{"formula": "L21 Co2FeSi", "xc": "r2SCAN", "abs. cross section per particle volume (small sphere in water, 400–700 nm) [μm²/μm³]": 12, "abs. cross section per particle volume (small sphere in water, 700–1350 nm) [μm²/μm³]": 9.0}
{"formula": "PtCuZnAl", "sg": "F-43m", "xc": "r2SCAN", "abs. cross section per particle volume (small sphere in water, 400–700 nm) [μm²/μm³]": 29, "abs. cross section per particle volume (small sphere in water, 700–1350 nm) [μm²/μm³]": 1.1}
{"formula": "YSbAs2", "sg": "Pm", "xc": "r²SCAN+rVV10", "abs. cross section per particle volume (small sphere in water, 400–700 nm) [μm²/μm³]": 11, "abs. cross section per particle volume (small sphere in water, 700–1350 nm) [μm²/μm³]": 2.3}
{"formula": "Ca2NiCu", "sg": "Amm2", "xc": "r2SCAN", "abs. cross section per particle volume (small sphere in water, 400–700 nm) [μm²/μm³]": 24, "abs. cross section per particle volume (small sphere in water, 700–1350 nm) [μm²/μm³]": 7.1}
{"formula": "V2Ni3B2", "sg": "Cmmm", "xc": "r2SCAN", "abs. cross section per particle volume (small sphere in water, 400–700 nm) [μm²/μm³]": 12, "abs. cross section per particle volume (small sphere in water, 700–1350 nm) [μm²/μm³]": 4.0}
{"formula": "Ca4As2N", "sg": "I4/mmm", "xc": "r2SCAN", "abs. cross section per particle volume (small sphere in water, 400–700 nm) [μm²/μm³]": 1.3, "abs. cross section per particle volume (small sphere in water, 700–1350 nm) [μm²/μm³]": 21}
{"formula": "TiNb2Ir9", "sg": "P4/mmm", "xc": "r2SCAN", "abs. cross section per particle volume (small sphere in water, 400–700 nm) [μm²/μm³]": 5.5, "abs. cross section per particle volume (small sphere in water, 700–1350 nm) [μm²/μm³]": 3.3}
{"formula": "NbCoSi", "sg": "P4/nmm", "xc": "r2SCAN", "abs. cross section per particle volume (small sphere in water, 400–700 nm) [μm²/μm³]": 13, "abs. cross section per particle volume (small sphere in water, 700–1350 nm) [μm²/μm³]": 3.8}
{"formula": "CoIn3", "sg": "P4_2/mnm", "xc": "r2SCAN", "abs. cross section per particle volume (small sphere in water, 400–700 nm) [μm²/μm³]": 6.3, "abs. cross section per particle volume (small sphere in water, 700–1350 nm) [μm²/μm³]": 3.7}
{"formula": "Pd8Pt2In", "sg": "C2/m", "xc": "r2SCAN", "abs. cross section per particle volume (small sphere in water, 400–700 nm) [μm²/μm³]": 16, "abs. cross section per particle volume (small sphere in water, 700–1350 nm) [μm²/μm³]": 2.9}
{"formula": "BaPt3Ag2", "sg": "P6/mmm", "xc": "r2SCAN", "abs. cross section per particle volume (small sphere in water, 400–700 nm) [μm²/μm³]": 16, "abs. cross section per particle volume (small sphere in water, 700–1350 nm) [μm²/μm³]": 3.9}
{"formula": "YPtSi", "sg": "I4_1md", "xc": "r2SCAN", "abs. cross section per particle volume (small sphere in water, 400–700 nm) [μm²/μm³]": 28, "abs. cross section per particle volume (small sphere in water, 700–1350 nm) [μm²/μm³]": 7.4}
{"formula": "Sc3PdO", "sg": "Cmcm", "xc": "r2SCAN", "abs. cross section per particle volume (small sphere in water, 400–700 nm) [μm²/μm³]": 27, "abs. cross section per particle volume (small sphere in water, 700–1350 nm) [μm²/μm³]": 5.9}
{"formula": "Ru2Te3Se", "sg": "Pm", "xc": "r²SCAN+rVV10", "abs. cross section per particle volume (small sphere in water, 400–700 nm) [μm²/μm³]": 11, "abs. cross section per particle volume (small sphere in water, 700–1350 nm) [μm²/μm³]": 3.3}
{"formula": "PdGeTe4", "sg": "P2/m", "xc": "r²SCAN+rVV10", "abs. cross section per particle volume (small sphere in water, 400–700 nm) [μm²/μm³]": 13, "abs. cross section per particle volume (small sphere in water, 700–1350 nm) [μm²/μm³]": 2.1}
{"formula": "Cu2AuGa", "sg": "P4/mmm", "xc": "r2SCAN", "abs. cross section per particle volume (small sphere in water, 400–700 nm) [μm²/μm³]": 22, "abs. cross section per particle volume (small sphere in water, 700–1350 nm) [μm²/μm³]": 2.9}
{"formula": "BaSrRh2In4", "sg": "Amm2", "xc": "r2SCAN", "abs. cross section per particle volume (small sphere in water, 400–700 nm) [μm²/μm³]": 21, "abs. cross section per particle volume (small sphere in water, 700–1350 nm) [μm²/μm³]": 6.3}
{"formula": "Au2InSnBi", "sg": "C2/m", "xc": "r²SCAN+rVV10", "abs. cross section per particle volume (small sphere in water, 400–700 nm) [μm²/μm³]": 12, "abs. cross section per particle volume (small sphere in water, 700–1350 nm) [μm²/μm³]": 3.0}
{"formula": "TcBe22", "sg": "Fd-3m", "xc": "r2SCAN", "abs. cross section per particle volume (small sphere in water, 400–700 nm) [μm²/μm³]": 12, "abs. cross section per particle volume (small sphere in water, 700–1350 nm) [μm²/μm³]": 4.8}
{"formula": "Au6ZnGe", "sg": "I4/mmm", "xc": "r2SCAN", "abs. cross section per particle volume (small sphere in water, 400–700 nm) [μm²/μm³]": 17, "abs. cross section per particle volume (small sphere in water, 700–1350 nm) [μm²/μm³]": 2.7}
{"formula": "Ir3Se8", "sg": "R-3", "xc": "r2SCAN", "abs. cross section per particle volume (small sphere in water, 400–700 nm) [μm²/μm³]": 6.7, "abs. cross section per particle volume (small sphere in water, 700–1350 nm) [μm²/μm³]": 2.7}
{"formula": "ScHfPt4In2", "sg": "P-6m2", "xc": "r2SCAN", "abs. cross section per particle volume (small sphere in water, 400–700 nm) [μm²/μm³]": 14, "abs. cross section per particle volume (small sphere in water, 700–1350 nm) [μm²/μm³]": 7.7}
{"formula": "Ni6Zn5Sn", "sg": "Cmmm", "xc": "r2SCAN", "abs. cross section per particle volume (small sphere in water, 400–700 nm) [μm²/μm³]": 23, "abs. cross section per particle volume (small sphere in water, 700–1350 nm) [μm²/μm³]": 6.0}
{"formula": "Y8PtP3Se4", "sg": "R-3m", "xc": "r2SCAN", "abs. cross section per particle volume (small sphere in water, 400–700 nm) [μm²/μm³]": 11, "abs. cross section per particle volume (small sphere in water, 700–1350 nm) [μm²/μm³]": 17}